Simulation summary

r2SCAN run on Sc₄CSe₃ (Cmmm, no. 65), neutral scandium vacancy (VSc) (13-fold site), 32-atom cell finished: maximum host-atom displacement = 0.280 Å
HSE06 run on Sn₇Ge₆Si₃ (P3m1, no. 156), arsenic-for-tin substitution (AsSn) (site 5 of 7), 1 in 21 finished: density of states N(E) averaged over approximately EF ± 0.4 eV = 0.151 states/eV per atom
TM run on ReAgKBrCl₅ (P1, no. 1) finished: magnetic moment per atom = 0.3 μ_B/atom
rev-vdW-DF2 run on rhombohedral indium monoselenide finished: V/N = 30 Å^3/atom